Q: What does MS-PBEl give for a (101) film of PtGaSi (about 10 Å thick (on the ordered crystal's own axes), with In for the outermost Ga)?
A: The work function φ is 4.41 eV.

Task: estimate the PBEsol result for the (10-10) facet of CuLaMg in No. 189 (t_film = 19.8 Å).
Answer: work function φ 2.93 eV

Q: What does HSE06 give for the (010) facet of C5OZr6 in No. 12 (t_film = 14.8 Å)?
A: The work function φ is 3.38 eV.

Q: What does MS0 give for the (001) facet of GeHfV in No. 129 (t_film = 7.2 Å)?
A: The work function φ is 3.08 eV.

Task: estimate the r²SCAN result for a (110) film of RhNiCuGa (about 8 Å thick).
Answer: work function φ 4.89 eV

Q: What does PBEsol give for a F-on-O substitution (FO) in a sheet of CdI2O2Pb2 (1-in-10 replacement)?
A: The work function φ is 3.00 eV.

Q: What does LDA give for the (110) facet of CoCuPt2 in No. 123 (t_film = 7.6 Å)?
A: The work function φ is 5.48 eV.

Task: estimate the r2SCAN+rVV10 result for the (010) facet of Ca4InPd in No. 15 (t_film = 13.8 Å).
Answer: work function φ 3.06 eV

Task: estimate the r2SCAN+rVV10 result for the (001) facet of As2Ni4Yb in No. 136 (t_film = 5.5 Å).
Answer: work function φ 4.11 eV

Task: estimate the HSE06 result for the (010) surface of AgCu9 in C2/m (3.6 Å film).
Answer: work function φ 4.53 eV

Q: What does HSE12s give for the (001) facet of AgSr4 in No. 87 (t_film = 8.1 Å)?
A: The work function φ is 2.64 eV.

Q: What does HISS give for the (001) facet of BaGePd in No. 198 (t_film = 13.5 Å)?
A: The work function φ is 2.97 eV.

Task: estimate the PBEsol result for a (101)-oriented slab of Fe3PdPt2 (~10 Å thick ({301} of the parent tetragonal lattice), outermost Pt replaced by Co).
Answer: work function φ 4.46 eV

Q: What does LDA give for the (010) facet of LiO3Ta in No. 63 (t_film = 7.5 Å)?
A: The work function φ is 5.64 eV.

Task: estimate the HSE06 result for a (110) film of CaScAu4 (about 10 Å thick, with Pd for the outermost Au).
Answer: work function φ 3.27 eV

Q: What does HSE12s give for the (110) surface of Y5RuIr4 in P4/mmm (7.2 Å film)?
A: The work function φ is 3.85 eV.

Task: estimate the r2SCAN+rVV10 result for the (010) facet of Co5FeNi12 in No. 65 (t_film = 10.5 Å).
Answer: work function φ 4.58 eV

Task: estimate the r²SCAN result for the (001) facet of CuFePd3 in No. 63 (t_film = 5.8 Å).
Answer: work function φ 4.68 eV

Q: What does r²SCAN give for a (001)-oriented slab of Nb11Ta (ca. 15 Å thick, outermost niobium exchanged for titanium)?
A: The work function φ is 3.31 eV.

Task: estimate the HSE06 result for the (110) facet of CuGaGe in No. 216 (t_film = 8.2 Å).
Answer: work function φ 4.50 eV

Task: estimate the HSE06 result for the (100) surface of Ir5Pt in Cmmm (7.7 Å film).
Answer: work function φ 5.76 eV

Task: estimate the r²SCAN result for the (100) surface of EuCuGa3 in I4mm (8.4 Å film) (remark: not the ground state).
Answer: work function φ 3.88 eV

Task: estimate the PBEsol result for the (010) facet of Au4PdSc in No. 12 (t_film = 4.3 Å).
Answer: work function φ 5.05 eV

Q: What does MGGAC give for a (010)-oriented slab of In6Mg5Sr (~7 Å thick ({110} of the parent tetragonal lattice))?
A: The work function φ is 3.88 eV.

Q: What does PBEsol give for the (101) facet of CaGaPt2Sn in No. 129 (t_film = 7.9 Å)?
A: The work function φ is 3.45 eV.

Task: estimate the r2SCAN+SOC result for the (11-20) facet of Pd2SbY in No. 194 (t_film = 11.3 Å).
Answer: work function φ 4.07 eV

Task: estimate the SCAN+rVV10 result for the (010) facet of CuGeHf2 in No. 11 (t_film = 5.6 Å).
Answer: work function φ 3.97 eV

Q: What does HSE06 give for a (110)-oriented slab of AgCu3 (film thickness ~8 Å, {100}-oriented with respect to the parent cubic axes, In in place of the outermost Ag)?
A: The work function φ is 4.38 eV.

Task: estimate the HSE06 result for the (100) facet of Ge3NiSr in No. 107 (t_film = 4.3 Å).
Answer: work function φ 3.87 eV

Q: What does PBEsol give for the (001) surface of BaPt4B4 in I4/m (5.3 Å film)?
A: The work function φ is 4.24 eV.

Task: estimate the LDA result for the (100) facet of N2ScTi2 in No. 71 (t_film = 9.3 Å).
Answer: work function φ 3.36 eV

Q: What does optB88-vdW give for a freestanding sheet of PtSe6Ta2 in No. 12 (2 ML) (remark: doubtful)?
A: The work function φ is 5.22 eV.